{"formula": "Si(100)-(2×1), with one H on each dimer atom", "case": "C atom (in C6H18N3Ti; bonded to 3 H and N; one of 6 alike) of the adsorbed product of the step Si-H* + Ti(NMe2)4 → Si-Ti(NMe2)3* + HNMe2, coverage 0.85 per nm²", "xc": "HSE06 ΔSCF on r2SCAN+rVV10 geometries", "remark": "not checked against measurements; the product may have lower forms", "core-level C 1s binding-energy shift (relative to C bonded to 3 H and N in gaseous Ti(NMe2)4, a mean over 8 such atoms) [eV]": 0.08}
{"formula": "Si₀.₅Ge₀.₅(100)-(2×1) with the dangling bond of every dimer atom saturated by one H", "case": "C atom (in C12H15Ru; bonded to H and 2 C; one of 3 alike) of reacted (benzene)(1,3-cyclohexadiene)ruthenium (turned into C12H15Ru (with H from the slab, on Si)), adsorbate coverage of 0.82 per nm²", "xc": "r2SCAN ΔSCF on r2SCAN+rVV10 geometries", "remark": "not checked against measurements; one random arrangement of the alloy; other products may be lower; less sure, as electrons probably drifted into a level that the hole pulls down", "core-level C 1s binding-energy shift (relative to C bonded to H, 2 C and Ru in gaseous Ru(C6H6)(chd), a mean over 6 such atoms) [eV]": -0.86, "final-state (screening) part of the C 1s shift (relative to C bonded to H, 2 C and Ru in gaseous Ru(C6H6)(chd), a mean over 6 such atoms) [eV]": -1.49}
{"formula": "GaN(101̄0) (clean surface)", "case": "C atom (bonded to O and 2 C, and to N of the surface) of intact adsorbed acetylacetone (enol), adsorbate coverage of 1.01 per nm²", "xc": "r2SCAN ΔSCF on r2SCAN+rVV10 geometries", "remark": "not checked against measurements; at best metastable, as a reacted form is lower", "core-level C 1s binding-energy shift (relative to C bonded to O and 2 C in gaseous Hacac, 1.31, 1.38 and 1.49 Å from its heavy neighbours) [eV]": -0.64, "initial-state part of the C 1s shift (relative to C bonded to O and 2 C in gaseous Hacac, 1.31, 1.38 and 1.49 Å from its heavy neighbours) [eV]": 0.92, "final-state (screening) part of the C 1s shift (relative to C bonded to O and 2 C in gaseous Hacac, 1.31, 1.38 and 1.49 Å from its heavy neighbours) [eV]": -1.56}
{"formula": "α-cristobalite SiO2(101) with 4.9 single silanols per nm²", "case": "C atom (in C8H24N4O3Ta; bonded to 2 H, N and O) of the adsorbed product of the step O-Ta(NMe2)4* + O3 → O-Ta(NMe2)3(NMeCH2-OOOH)* (earlier: Ta(NMe2)5 binds at O-H and loses NMe2 as HNMe2), coverage 0.61 per nm²", "xc": "PBEsol ΔSCF on r2SCAN+rVV10 geometries", "remark": "not checked against measurements; the product may have lower forms", "core-level C 1s binding-energy shift (relative to C bonded to 3 H and N in gaseous Ta(NMe2)5) [eV]": 1.48}
{"formula": "adsorbate-free Mo (110) facet", "case": "C atom (bonded to 2 H, N and C; C-N 1.46 Å, C-C 1.53 Å; one of 2 alike) of intact adsorbed Hf(NEt2)4, adsorbate coverage of 0.65 per nm²", "xc": "RPBE ΔSCF on r2SCAN+rVV10 geometries", "remark": "not checked against measurements; the hole is probably overscreened in this small cell; a charge-transfer final state, so the main line may lie higher", "core-level C 1s binding-energy shift (relative to C bonded to 2 H, N and C in gaseous Hf(NEt2)4, a mean over 8 such atoms, after adding the adsorbate-free surface's work function) [eV]": 0.03}
{"formula": "adsorbate-free Al (111) facet", "case": "C atom (in C4H10AlO; bonded to 3 H and Al) of the adsorbed product of the step AlMe2(OiPr) → AlMe(OiPr)* + Me*, adsorbate coverage of 0.91 per nm²", "xc": "r2SCAN ΔSCF on r2SCAN+rVV10 geometries", "remark": "not checked against measurements; the product may have lower forms; the hole is probably overscreened in this small cell", "core-level C 1s binding-energy shift (relative to C bonded to 3 H and Al in gaseous AlMe2(OiPr), after adding the adsorbate-free surface's work function) [eV]": -1.53, "final-state (screening) part of the C 1s shift (relative to C bonded to 3 H and Al in gaseous AlMe2(OiPr), after adding the adsorbate-free surface's work function) [eV]": -2.11}
{"formula": "F/a-HfO₂ at 6.7 F atoms nm⁻²", "case": "C atom (bonded to 3 H and Al; C-Al 1.97 Å) of intact adsorbed AlMe2Cl, adsorbate coverage of 0.84 per nm²", "xc": "r2SCAN ΔSCF on r2SCAN+rVV10 geometries", "remark": "not checked against measurements; one small patch, and a learned potential made the glass; the surface is metastable, as it has a lower form", "core-level C 1s binding-energy shift (relative to C bonded to 3 H and Al in gaseous AlMe2Cl) [eV]": -1.18, "initial-state part of the C 1s shift (relative to C bonded to 3 H and Al in gaseous AlMe2Cl) [eV]": 0.05, "final-state (screening) part of the C 1s shift (relative to C bonded to 3 H and Al in gaseous AlMe2Cl) [eV]": -1.23}
{"formula": "4H-SiC", "case": "Se at the C position (Se_C), 4H polytype, charge +2, on the C site with 4 Si at 1.89 Å, atom: C with 4 Si at 1.84 to 1.90 Å, 3.2 Å from the defect", "xc": "PBEsol ΔSCF on r2SCAN geometries", "remark": "such values missed their lab check", "core-level C 1s binding-energy shift (relative to the same site in the perfect crystal) [eV]": 0.88, "core-level C 1s binding-energy shift (relative to the mean over C's sites in the perfect crystal) [eV]": 0.86}
{"formula": "clean NiSi(010) slab (Miller indices referred to the Pnma cell with b shortest)", "case": "C atom (bonded to 3 H and N; one of 6 alike) of intact adsorbed HfCp(NMe2)3, adsorbate coverage of 0.44 per nm²", "xc": "RPBE ΔSCF on r2SCAN+rVV10 geometries", "remark": "not checked against measurements; the thin slab distorts; the surface is metastable, as it has a lower form", "core-level C 1s binding-energy shift (relative to C bonded to 3 H and N in gaseous HfCp(NMe2)3, after adding the adsorbate-free surface's work function) [eV]": -0.36}
{"formula": "adsorbate-free Ir (111) facet", "case": "C atom (in C8H20N2Si; bonded to 3 H and C; one of 6 alike) of reacted SiH2(NHtBu)2 (split into C8H20N2Si (on Ir) and 2 × H (on Ir)), adsorbate coverage of 0.63 per nm²", "xc": "r2SCAN ΔSCF on r2SCAN+rVV10 geometries", "remark": "not checked against measurements; other products may be lower; the hole is probably overscreened in this small cell; a charge-transfer final state, so the main line may lie higher", "core-level C 1s binding-energy shift (relative to C bonded to 3 H and C in gaseous SiH2(NHtBu)2, after adding the adsorbate-free surface's work function) [eV]": 0.09, "final-state (screening) part of the C 1s shift (relative to C bonded to 3 H and C in gaseous SiH2(NHtBu)2, after adding the adsorbate-free surface's work function) [eV]": -1.23}
{"formula": "InAs(110) (clean surface)", "case": "C atom (in C6H14N; bonded to H, N and 2 C; one of 2 alike) of the adsorbed product of the step SiH3(NiPr2) → SiH3* + NiPr2*, adsorbate coverage of 0.64 per nm²", "xc": "HSE06 ΔSCF on r2SCAN+rVV10 geometries", "remark": "not checked against measurements; the product may have lower forms", "core-level C 1s binding-energy shift (relative to C bonded to H, N and 2 C in gaseous SiH3(NiPr2)) [eV]": -1.72}
{"formula": "clean Ge(100)-p(2×2) surface with asymmetric dimers", "case": "C atom (bonded to 3 H and N; one of 3 alike) of intact adsorbed NMe3, adsorbate coverage of 0.78 per nm²", "xc": "r2SCAN ΔSCF on r2SCAN+rVV10 geometries", "remark": "not checked against measurements", "core-level C 1s binding-energy shift (relative to C bonded to 3 H and N in gaseous NMe3) [eV]": -0.31, "initial-state part of the C 1s shift (relative to C bonded to 3 H and N in gaseous NMe3) [eV]": 1.69, "final-state (screening) part of the C 1s shift (relative to C bonded to 3 H and N in gaseous NMe3) [eV]": -2.00}
{"formula": "adsorbate-free Ta (110) facet", "case": "C atom (in C5H12AlO; bonded to 2 H and Al, and to 3 Ta of the surface) of reacted AlMe2(OiPr) (split into C5H12AlO (on Ta) and H (on Ta)), adsorbate coverage of 0.81 per nm²", "xc": "PBEsol ΔSCF on r2SCAN+rVV10 geometries", "remark": "not checked against measurements; other products may be lower", "core-level C 1s binding-energy shift (relative to C bonded to 3 H and Al in gaseous AlMe2(OiPr), after adding the adsorbate-free surface's work function) [eV]": -1.24}
{"formula": "ZrO₂(1̄11) (monoclinic, hydroxylated, bridging OH at 4.5 nm⁻²)", "case": "C atom (bonded to H, C and N; one of 2 alike) of intact adsorbed 1,3-dimethylimidazol-2-ylidene, adsorbate coverage of 0.75 per nm²", "xc": "PBEsol ΔSCF on r2SCAN+rVV10 geometries", "remark": "not checked against measurements; a bond of the surface opens", "core-level C 1s binding-energy shift (relative to C bonded to H, C and N in gaseous IMe) [eV]": -0.06}
{"formula": "adsorbate-free Pt (111) facet", "case": "C atom (bonded to N and 2 C, and to Pt of the surface) of intact adsorbed aniline, adsorbate coverage of 0.94 per nm²", "xc": "PBEsol ΔSCF on r2SCAN+rVV10 geometries", "remark": "not checked against measurements", "core-level C 1s binding-energy shift (relative to C bonded to N and 2 C in gaseous aniline, after adding the adsorbate-free surface's work function) [eV]": 0.03}
{"formula": "beta-Si₃N₄ (0001) (clean surface)", "case": "C atom (bonded to 3 H and N; one of 6 alike) of intact adsorbed SiH(NMe2)3, adsorbate coverage of 0.67 per nm²", "xc": "r2SCAN ΔSCF on r2SCAN+rVV10 geometries", "remark": "not checked against measurements; the surface is metastable, as it has a lower form; at best metastable, as a reacted form is lower", "core-level C 1s binding-energy shift (relative to C bonded to 3 H and N in gaseous SiH(NMe2)3) [eV]": 0.48, "initial-state part of the C 1s shift (relative to C bonded to 3 H and N in gaseous SiH(NMe2)3) [eV]": 1.74, "final-state (screening) part of the C 1s shift (relative to C bonded to 3 H and N in gaseous SiH(NMe2)3) [eV]": -1.26}